Calculated properties

- pristine Pt(111), ordered monolayer of the phosphonic acid C11H25O3P (R-PO(OH)2 → RPO3H* + ½ H2, R = undecyl), areal density 3.75 nm⁻², 1-molecule supercell: optB88-vdW on rev-vdW-DF2 geometries (remark: not checked against measurements; noisy by about 0.05 eV) work function of the bare surface 6.00 eV
- hexagonal La2O3 [P-3m1], Co on La's site, charge +1, spin 5/2, about C3v symmetry, nucleus: O with 1 Co at 1.79 Å and 3 La at 2.62 to 2.70 Å, 1.79 Å from the atom with the most spin, mean of 3 alike: HSE oxygen-17 hyperfine interaction tensor eigenvalue closest to zero -9.36 MHz, ¹⁷O principal hyperfine coupling constant (middle by magnitude) -16.0 MHz, ¹⁷O A-tensor eigenvalue of largest magnitude -16.5 MHz, core contribution to the ¹⁷O Fermi contact term 12.8 MHz
- hydroxylated monoclinic HfO2(-111), with 2.3 terminal OH and 2.3 bridging OH per nm², O atom (in C5O5W; bonded to C; O-C 1.14 Å; one of 2 alike) of the adsorbed product of the step W(CO)6 → W(CO)5* + CO, coverage 0.76 per nm²: PBEsol ΔSCF on r²SCAN+rVV10 geometries (remark: its lab check passed, but had no case like this; the product may have lower forms) O 1s core-level binding energy (CLBE, from the surface's pre-adsorption vacuum level, aligned to one measured peak) 538.48 eV, ΔEB(O 1s) relative to the substrate line 3.13 eV
- ordered Hf0.5Zr0.5O2 [Pc], aluminum dopant on a zirconium site complexed with a tungsten dopant on a hafnium site, polar orthorhombic phase, Hf and Zr in alternate (001) planes, charge -1, spin 1, about C1 symmetry, nucleus: Hf with 7 O at 2.05 to 2.24 Å, 3.46 Å from the atom with the most spin: PBEsol on HSE06 geometries net unpaired spin inside the atomic Voronoi polyhedron 0.005 electrons
- an O vacancy near the interface of amorphous La2O3 on amorphous HfO2, 1.5 Å into the amorphous La2O3 from interface 2, at a site bonded to 1 Hf + 2 La: HISS (remark: one site in one model; shallow levels aren't counted; a lower structure may be missing) energetically favored charge state with the Fermi level at the top of the valence band of amorphous La2O3 2 e, stable charge state with the Fermi level at the conduction band minimum of a-La2O3 0.00 e
- Mo on Al's site near the interface of amorphous Al2O3 on monolayer MoS2, 5.0 Å into the amorphous Al2O3 from interface 1, at a site bonded to 4 O, Fermi level at the VBM of monolayer MoS2, against bcc Mo and fcc Al: r²SCAN+rVV10 (remark: one site in one model; includes a wider rearrangement of the stack; not checked against measurements) formation energy (q = +2) 1.72 eV
- porous organosilicate glass (SiCOH) with two methyl groups to three Si (modelled as Si27C18O45H54), reaction Si-O + CH3OH → Si-OCH3 + H-O of one molecule with one Si-O bond, at one 1.61 Å bond picked for a low transition state, with the attacked Si bonded to 4 O, and the leaving O to 2 Si at an angle of 148° to the bond: transition-state theory on r²SCAN+rVV10 (remark: not checked against measurements; the glass is a bond-switching model; no tunnelling or back reaction) log10 of the pre-exponential factor in s⁻¹ at 900 °C, including the zero-point contribution 12.0
- hydroxylated anatase TiO2(001) at a terminal OH coverage of 4.7 nm⁻², O atom (in F2HOTi; bonded to H and Ti, and to Ti of the surface; donating an H bond to O) of the adsorbed product of the step O-TiF3* + H2O → O-TiF2(OH)* + HF (earlier: TiF4 binds at O-H and loses F as HF), θ = 0.78 nm⁻²: r²SCAN ΔSCF on r²SCAN+rVV10 geometries (remark: not checked against measurements; the real surface's full reconstruction is left out; the product may have lower forms) ΔBE(O 1s) vs. gas-phase H2O (reference O bonded to 2 H) -3.17 eV, initial-state contribution to the O 1s core-level shift relative to O bonded to 2 H in gas-phase H2O 0.66 eV, final-state term of ΔBE(O 1s) vs. gas-phase H2O (reference O bonded to 2 H) -3.83 eV
- 4H-SiC [P63mc], Al on C's site, on the hexagonal site of C, net spin 1 μB at charge 0 and 0 μB at charge -1, in a metastable form at charge -1: r²SCAN (remark: the same atoms are lower as another defect; such values missed their lab check) energy released on relaxing charge state 0 from the equilibrium geometry of charge state -1 to its own 0.33 eV, Huang–Rhys factor in charge state 0, starting from the geometry of charge state -1 4.8, energy of the effective phonon mode at charge 0, 1D configuration coordinate for the 0/-1 transition 59 meV, energy released on relaxing charge state -1 from the equilibrium geometry of charge state 0 to its own 0.34 eV, Huang–Rhys factor in charge state -1, starting from the geometry of charge state 0 4.8, energy of the effective phonon mode at charge -1, 1D configuration coordinate for the 0/-1 transition 61 meV
- diamond cubic Si [Fd-3m], Sb on Si's site next to interstitial F, net spin 0 μB at charge +2 and 1 μB at charge +1: DD-r²SCAN (remark: one charge is never the lowest (negative U); the pair isn't bound at some charges) trap level Et − Ev (+2/+1) 0.72 eV, trap depth Ec − Et (+2/+1) 0.42 eV
- gas-phase oxidative addition Rh(EtCp) + H2O → RhH(EtCp)(OH): CCSD(T)//ωB97X-D3(BJ) (remark: the same calculation in ωB97M-V missed its lab check on activation energies; its basis overbinds saddles with such heavy atoms, so the barrier is probably too low) activation enthalpy at 298 K relative to the separated reactants on the singlet surface 1.0 kJ/mol
- amorphous silicon oxycarbide with 9% C and no H (modelled as Si42C10O64), reaction Si-C + H2S → Si-SH + H-C of one molecule with one Si-C bond, at one 2.05 Å bond picked for a low transition state, with the attacked Si bonded to 2 O and 2 C, and the leaving C to 4 Si at angles of 100°, 101° and 113° to the bond: transition-state theory on r²SCAN+rVV10 (remark: not checked against measurements; the glass is a bond-switching model; no tunnelling or back reaction) log10 of the pre-exponential factor in s⁻¹ at 900 °C, including the zero-point contribution 10.2
- Si0.5Ge0.5(100)(2×1) surface with one hydrogen atom bonded to each end of every dimer, C atom (in C12H15Ru; bonded to H, 2 C and Ru; one of 7 alike) of reacted (benzene)(1,3-cyclohexadiene)ruthenium (turned into C12H15Ru (with H from the slab, on Si)), θ = 0.82 nm⁻²: PBEsol ΔSCF on r²SCAN+rVV10 geometries (remark: not checked against measurements; one random arrangement of the alloy; other products may be lower) core-level C 1s binding-energy shift (relative to C bonded to H, 2 C and Ru in gaseous Ru(C6H6)(chd), a weighted mean over 10 such atoms) -0.56 eV
- clean Ge(111)-(2×2) adatom reconstruction, reaction SiHCl3(g) → SiCl3* + H* (dissociative adsorption; SiCl3 goes to the Ge rest atom and H to the Ge adatom) at an adatom and the nearest rest atom (bare Ge and bare Ge), 1.66 nm² supercell: r²SCAN+rVV10 difference in zero-point energy between the transition state and the adsorbed state -0.03 eV, ΔE_ZPE of the TS with respect to the separated reactants -0.03 eV, change in the pre-reaction adsorption energy on including ZPE 0.00 eV, change in zero-point energy from the separated reactants to the product -0.03 eV
- cleavage of SiH3CH3* into SiH2CH3* and H* on the (100) face of Co/Si-terminated CoSi predosed with 0.6 iPr-dad per square nanometre, 1.56 nm² cell, iPr-dad: 1,4-diisopropyl-1,4-diazabutadiene: r²SCAN+rVV10//rev-vdW-DF2 (remark: the same calculation in rev-vdW-DF2 missed its lab check on clean surfaces' barriers; the energy of spin polarization is rev-vdW-DF2's; an adsorbed state may be short-lived; it may split as it lands; the slab's lower magnetic state isn't used) activation barrier relative to the adsorbed reactant 0.26 eV
- wet-etch step in which H2O2 cleaves the In-N bond of InF2(H2O)-NHIn(OH)2(H2O), a cluster representing InN, in water without breaking its own O-O bond, 3 additional explicit H₂O, etchant at 1 mol L⁻¹, path starting with binding of the new group at the metal center: LC-ωPBE-D3(BJ)/SMD//B3LYP-D4 (remark: this method missed its lab check; the change with temperature is unreliable; the metal has fewer neighbors than in many solids, so may react far more easily than its film; the metal may hold too few waters; ωB97M-V's barriers on metals are below measured ones; forms with a further bridge, which can be much lower, were left out) lg(k/s⁻¹) per bond from Eyring theory at 80 °C and c(etchant) = 1 mol/L 2.2